DFT results

zinc metagermanate (space group Amm2, no. 38), +1.6% uniaxial strain along [010] / r²SCAN+D3(BJ)-ATM / energy relative to the unstrained cell 2.348 meV/atom / uniaxial stress, positive in tension 3.370 GPa
Cu5InGe (space group P4/mmm, no. 123) / PBEsol (remark: without LO-TO splitting) / highest zone-center phonon 259 cm⁻¹
MgSbSe2I (space group C2/m, no. 12) / r²SCAN / lattice constant a 13.54 Å / lattice constant b 4.058 Å / lattice constant c 10.35 Å / density 5.037 g/cm³ / mean distance to the nearest neighbour 2.702 Å / β of the conventional cell 91.68 °
Zr3MoRu2 (space group P4/mmm) / HSE06 (remark: without LO-TO splitting) / highest zone-center phonon 278 cm⁻¹